First-principles data

1. (100)-oriented Si0.5Ge0.5 with a bare surface (tilted dimers, p(2×2) superstructure), Cl atom (bonded to Al, and to Si of the surface) of intact adsorbed AlCl3, 0.82 nm⁻² coverage: r2SCAN on r2SCAN+rVV10 geometries (remark: one random arrangement of the alloy) Bader charge of Cl (ground state) -0.79 e, Bader charge of Cl (with the core hole, counting its charge) -0.09 e, adsorbate's gain of Bader electrons with the core hole (which overstates the charge transfer) 0.27
2. bare Ir(111), Cl atom (bonded to 3 Ir of the surface) of the adsorbed product of the step MoCl5 → MoCl4* + Cl*, coverage 0.98 per nm²: r2SCAN on r2SCAN+rVV10 geometries (remark: the product may have lower forms) Bader charge of Cl (ground state) -0.34 e, Bader charge of Cl (with the core hole, counting its charge) 0.02 e, adsorbate's gain of Bader electrons with the core hole (which overstates the charge transfer) 0.69
3. fluorinated m-HfO2(001) with 7.6 bridging F/nm², Cl atom (bonded to B; one of 2 alike) of intact adsorbed BCl3, 0.95 nm⁻² coverage: r2SCAN on r2SCAN+rVV10 geometries (remark: one of several forms of this termination; the surface is metastable, as it has a lower form; partly dissociated, with a bond stretched by over 18%) Bader charge of Cl (ground state) -0.70 e, Bader charge of Cl (with the core hole, counting its charge) 0.05 e, adsorbate's gain of Bader electrons with the core hole (which overstates the charge transfer) 0.13